Computed values

At the HSE06 + Boltzmann transport with a constant mean free path level, ScRu6P4 in P-6m2, no. 187 (r2SCAN structure) (remark: the same calculation in r2SCAN missed its lab check; a component's sign depends on the scattering that is assumed; so anisotropic that a polycrystal's value can lie far from the mean) shows an ordinary Hall coefficient for B ∥ a and ω_cτ ≪ 1 at 295 K (R_H < 0 for electrons) of -1.22 ×10⁻¹⁰ m³/C, an ordinary part of the weak-field Hall coefficient at 295 K for H//c (R_H < 0 if electron-like) of 3.98 ×10⁻¹⁰ m³/C and an orientation-averaged normal Hall coefficient at 295 K (low field, negative for n-type conduction) of 0.516 ×10⁻¹⁰ m³/C.
According to DFT (PBEsol), TiO2 in the rutile structure with Ge occupying 1 of the Ti sites in 8 formula units ((101) film clamped to the lattice of MoO2, space group P1, the ideal rutile cell's axes, single domain at 0 K and fixed strain) (remark: the same calculation in r2SCAN+rVV10 missed its lab check; the cell is polar, so this may be a frozen ferroelectric's response; r2SCAN+rVV10 missed a lab check of how strain shifts anatase's soft mode; undoped rutile TiO2 comes out much too soft) has a through-thickness polarization induced by a 1 MV/cm field (polarity with the stronger response) of 8.24 μC cm⁻² and an energy-storage density W at 1 MV/cm normal to the film in the softer sense of 4.10 J/cm³.
At the r2SCAN meta-GGA level, an NbOI2-type monolayer of NbOCl2 (at +4% strain along the metal-oxygen chain axis with the other axis held, relaxed from a polar start) (remark: the same calculation in r2SCAN+rVV10 missed its lab check) shows a polar displacement of the metals along the metal-oxygen chain axis of 0.248 Å.
At the binary-encounter-Bethe (BEB) theory on Hartree-Fock orbitals with an ωB97M-V threshold level, gaseous W(CO)4(N2) (name: tetracarbonyl(dinitrogen)tungsten) (remark: not checked against measurements; its ionization threshold is unsure; Hartree-Fock's electronic state may differ from DFT's) shows a total EI cross section (50 eV) of 16.7 Å², a total EI cross section (70 eV) of 18.4 Å², a total EI cross section (100 eV) of 18.5 Å², a total EI cross section (200 eV) of 15.6 Å², a total EI cross section (500 eV) of 9.59 Å² and a total EI cross section (1000 eV) of 5.94 Å².
According to binary-encounter-Bethe (BEB) theory on Hartree-Fock orbitals with an ωB97M-V threshold, gaseous ZrCl4(OH2) (name: aquatetrachlorozirconium) (remark: not checked against measurements; Hartree-Fock's electronic state may differ from DFT's) has a total EI cross section (100 eV) of 17.4 Å², a total EI cross section (200 eV) of 13.7 Å², a total EI cross section (500 eV) of 8.01 Å² and a total EI cross section (1000 eV) of 4.85 Å².
At the HSE06 ΔSCF on r2SCAN+rVV10 geometries level, a B atom (bonded to 3 F, and to O of the surface) of intact adsorbed BF3 on amorphous Al2O3 with 7.2 F per nm² (coverage 0.90 per nm²) (remark: not checked against measurements; one small patch, and a learned potential made the glass; the surface is metastable, as it has a lower form; a bond of the surface opens) shows a shift in B 1s core ionisation energy relative to boron attached to 3 F in BF3 gas of -1.71 eV.
At the PBEsol on r2SCAN+rVV10 geometries level, Sc in place of Al paired with O in place of N at the 180° domain wall on (21-30) in wurtzite AlN (an IDB* with a kink every 2½ cells, whose step moves those kinks, charge +1, defect at (0.333, 0.667, 0) and (-0.333, 0.333, 0) of the non-polar parent's cell, one defect per 123 Å² of wall) (remark: not checked against measurements) shows a clean-wall barrier for an equal wall area of 1.397 eV.
At the optB88-vdW//rev-vdW-DF2 level, the Cl-transfer step from adsorbed SiClCH3 to the Ir(111) surface, SiClCH3* → SiCH3* + Cl* (remark: the same calculation in rev-vdW-DF2 missed its lab check) shows a forward activation barrier from the adsorbed reactant of 0.15 eV.
According to r2SCAN meta-GGA, Zn interstitial at the Lomer dislocation in silicon in Fd-3m, no. 227 (Burgers vector 1/2⟨110⟩, line along ⟨110⟩, glide plane (001), core structure: 5/7 ring, one defect per 15.4 Å of line) (remark: not checked against measurements; the crystal between the cell's cores is strongly sheared) has a +2/+1 charge-state transition energy in the bulk crystal, away from the dislocation, referenced to the bulk valence band edge of 0.03 eV and a +1/0 charge-state transition energy in the bulk crystal, away from the dislocation, referenced to the bulk valence band edge of 0.40 eV.
According to HSE06 at r2SCAN's lattice, F substituting for N complexed with B substituting for Ga in gallium nitride (charge 0, C3v symmetry, local vibrational mode: the 3rd highest of 5) (remark: may lie within the host's longitudinal optical band) has a harmonic wavenumber ν̃ of 787 cm⁻¹.
At the CCSD(T)//ωB97X-D3(BJ) level, the gas-phase dissociative electron attachment e⁻ + GaMe2(NMe2) → GaMe(NMe2)⁻ + CH3 (remark: not checked against measurements) shows a thermodynamic energy threshold E_thr at 0 K of 2.02 eV.
According to ωB97M-V/C-PCM//B3LYP-D4, Ga–O bond cleavage by HCl in the gallium silicate cluster model Ga(OH)2(H2O)-OSi(OH)3 in aqueous solution (3 further explicit waters, etchant at 1 mol/L, its parts already together, a path on which the metal first binds the new group) (remark: this method missed its lab check; in ωB97M-V/SMD it lies below a neighboring minimum, so is no barrier from that side; includes the metal's uptake of water; the metal may hold too few waters; forms with a further bridge, which can be much lower, were left out) has a free energy of the hydrogen-transfer transition state TS2 with respect to the isolated reactants at 25 °C of -32.2 kJ mol⁻¹.
At the HSE06-D3(BJ)//r2SCAN+rVV10 level, the etch step *Al + *OH + HF(g) → *Al-F + H2O(g) (HF turning OH into H2O) on (0001) surface of AlN with three quarters of the topmost aluminum atoms capped by OH and the remainder by H2O (1.00 nm² cell) (remark: not checked against measurements; the polar slab has an unscreened field; the surface is metastable, as it has a lower form) shows a ΔE (separated reactants → separated products) of -0.49 eV, a ΔE from separated reactants to adsorbed products, prior to desorption of -0.75 eV and a desorption energy of the gaseous reaction product of 0.26 eV.
According to r2SCAN+rVV10, the band of the rock of CH3 bonded to Si (2 modes per cell) at the reacting site after the step O-H* + SiMe2(NMe2)2 → O-SiMe(NMe2)2* + CH4 on α-cristobalite SiO2(101) surface with 4.9 single silanol groups per nm² (1.6 nm² cell) (remark: such values missed their lab check in r2SCAN+rVV10; the product may have lower forms) has a harmonic wavenumber of the lowest mode in the band of 808 cm⁻¹ and a harmonic wavenumber of the highest mode in the band of 818 cm⁻¹.
At the r2SCAN meta-GGA level, a Ga atom (with a share of the trapped electrons; neighbours O at 1.90, 1.90 and 1.92 Å; nearest metal Ga at 2.56 Å; 1.35 Å from the defect) at an O vacancy (charge 0; the missing O was bonded to 4 Ga; nearest metals Ga at 1.3 Å, Ga at 1.6 Å, Ga at 2.3 Å, Ga at 2.3 Å and Ga at 3.4 Å) in amorphous In-Ga-O with In:Ga = 1:5 (remark: not checked against measurements; a learned potential made the glass; with the core hole its sign may differ) shows an initial-state gallium 1s core-electron binding energy minus its mean value in the film without defects of -0.02 eV and an initial-state chemical shift of the Ga 1s XPS binding energy from the same atom's defect-free value of 0.23 eV.
At the optB88-vdW//r2SCAN+rVV10 level, bis(ethylcyclopentadienyl)ruthenium adsorbed on a full inhibitor layer of aniline (bound by aniline + OH* → C6H6N* + H2O; 3.9 per nm²) on non-crystalline Ta2O5 with 4.7 surface OH groups per square nanometer (1.27 nm² cell) (remark: not checked against measurements; one patch of a glass that a learned potential made; the slab has a lower form) shows a molecular adsorption energy (negative if bound) of -0.97 eV.
At the rev-vdW-DF2 level, SiH3SiH2 adsorbed on Rh(111) precovered with 9.9 Si per nm² (1.01 nm² cell) shows a q_ads (Bader) of 0.19 e, an adsorption-induced work function change of -0.27 eV and a highest adsorbate normal-mode frequency (harmonic approximation) of 2163 cm⁻¹.
At the B2GP-PLYP-D3(BJ)//ωB97X-D3(BJ) level, the gas-phase dissociative electron attachment e⁻ + Hnacnac → CH3NHC(CH2)CHC(CH3)NCH3 + H⁻ (parent molecule: N,N'-dimethyl-2,4-pentanediimine (enamine)) (remark: not checked against measurements; spin-contaminated) shows a thermodynamic energy threshold E_thr at 0 K of 3.24 eV.
At the LAK on r2SCAN geometries level, an O atom (bonded to 3 In and 1 Ga; to 2 In and 1 Ga without the defect; 3.09 Å from the defect) at interstitial H (charge +1; as a hydroxyl; nearest metals Zn at 2.3 Å, In at 2.6 Å, Ga at 2.7 Å, In at 2.7 Å and In at 2.9 Å) in amorphous indium gallium zinc oxide with an atomic ratio of In:Ga:Zn = 4:1:1 (remark: such values missed their lab check; a learned potential made the glass; includes a lasting rearrangement of the glass) shows a ¹⁷O quadrupolar coupling constant C_Q of 3.06 MHz.
According to HSE06 on r2SCAN+rVV10 geometries, polar orthorhombic (Pca21) ZrO2 with Ge on 6.25% of the cation sites ((001) film at -3% biaxial strain, one quasi-random Zr30Ge2O64 cell, uniform polarization reversal with oxygen crossing the cation planes, through Pbcm) has a calculated band gap (at the transition state) of 5.23 eV.
According to scalar-relativistic r2SCAN, the N–W pair (neutral atoms, isolated) (lowest electronic state found, spin-unrestricted) has a ⟨S²⟩ at 1.1 Å of 3.76, a ⟨S²⟩ at 1.2 Å of 3.76, a ⟨S²⟩ at 1.3 Å of 3.77, a ⟨S²⟩ at 1.4 Å of 3.77 and a ⟨S²⟩ at 1.5 Å of 3.78.
At the r2SCAN-D4/SMD//B3LYP-D4 level, Si–H bond rupture in aqueous medium with F⁻ as the etching species (SiGe represented by the cluster SiH(GeH3)F–H) (3 further explicit waters, etchant at 1 mol/L, associative path) (remark: this method missed its lab check) shows an activation free energy at 25 °C (largest rise from the reactants or any earlier minimum) of 76.0 kJ mol⁻¹ and a log10 of the per-bond transition state theory rate in s⁻¹ at 25 °C in 1 M etchant of -0.5.
At the r2SCAN-D4//ωB97X-D3(BJ) level, the gas-phase dissociative ionization e⁻ + Si(OMe)3(O2CH) → Si(OMe)3 + O2CH⁺ (rearranged) + 2 e⁻ (remark: not checked against measurements) shows a thermodynamic energy threshold E_thr at 0 K of 12.84 eV.
According to optB88-vdW//r2SCAN+rVV10, the reaction HfCl4 → HfCl3* + Cl* at a full inhibitor layer of butanethiol (bound by BuSH → C4H9S* + ½ H2; 5.4 per nm²), less one molecule per cell, on pristine Pt(111) (1.67 nm² cell) (remark: not checked against measurements; the inhibitors move aside, over an unknown barrier; the top may be a constrained point on the way into the layer) has an apparent barrier (transition state vs. separated reactants) of -0.86 eV and a transition-state energy difference between the inhibited and uninhibited surfaces (inhibited − uninhibited, each at its best site) of 0.37 eV.
At the CCSD(T)//PBE0-D3(BJ) level, the gas-phase reaction CH2CHCHO → CH2CHCO + H shows a reaction enthalpy Δ_rH at T = 298 K of 380.6 kJ mol⁻¹.
According to r2SCAN+rVV10, a shorted capacitor of polar (Pca21) ZrO2 (111) between Al(111) electrodes (6 cation planes thick, fcc Al strained to fit the film, abrupt single-domain model, polarization counted from cubic fluorite) (remark: not checked against measurements) has a P_⊥(mid-film)/P_⊥(bulk) of 107 %.
At the r2SCAN on r2SCAN+rVV10 geometries level, a surface Ru atom (bonded to 9 Ru, and to Br of the adsorbate; level with the adsorbate-free surface's top heavy atom; one of 4 alike) beside intact adsorbed TiBr4 on bare Ru(0001) surface (coverage 0.99 per nm²) (remark: partly dissociated, with a bond stretched by over 18%) shows a ground-state QTAIM charge of Ru of 0.03 e, a Bader charge on core-ionised Ru, counting the hole's positive charge of -0.24 e and a spread of initial-state Ru 3d5/2 binding-energy shifts over like sites (maximum minus minimum) of 0.06 eV.
According to HSE06-D3(BJ)//r2SCAN+rVV10, the reaction Zr* + Hacnac(g) → Zr(acnac)* + H* (on O) (acnac = 4-iminopent-2-en-2-olate) at a top Zr atom (originally bonded to 6 O) on bare m-ZrO2(-111) surface (1.33 nm² cell) (remark: not checked against measurements) has a ΔE_rxn for the ligand-uptake step of -2.46 eV.
According to HSE06 hybrid DFT, YPt2Si in Pnma, no. 62 (r2SCAN structure, axes c < b < a) has a G/A (ballistic) across (111) of 0.289 ×10¹⁵ S/m².
At the r2SCAN+rVV10 level, polar orthorhombic (Pca21) ZrO2 with Sr on 3.12% of the cation sites and Ta on 6.25% of the cation sites (stress-free, one quasi-random Zr29Ta2SrO64 cell) shows an average clamped static dielectric constant of 25.7, a static k value along the long a-axis at fixed strain of 22.1, an ε_22(0), electronic plus ionic, at fixed strain of 28.0 and an ε_cc(0) at fixed strain, c being the polar axis of 26.9.
At the r2SCAN+rVV10 level, anion-substituted WZ Al0.67Sc0.33N ([P] = 8.33% of anions) (stress-free, one quasi-random Al32Sc16P4N44 cell, single domain) (remark: this method missed its lab check) shows a d33 of 12.1 pm/V, a d31 of -4.6 pm/V, a d15 of -2.5 pm/V and a film piezoelectric modulus d33,f under substrate clamping, along c of 7.80 pm/V.
According to rev-vdW-DF2, MoO_ads → Mo_ads + O_ads on the (110) surface of molybdenum has a d(Mo–O) at the transition state for the bond being cleaved of 3.46 angstrom, an abs(ν_imag) at the TS, rigid slab of 36 cm⁻¹, a net adsorbate charge at the transition state from Bader analysis of -1.12 e and an E_ZPE(TS) − E_ZPE(IS) of 0.00 eV.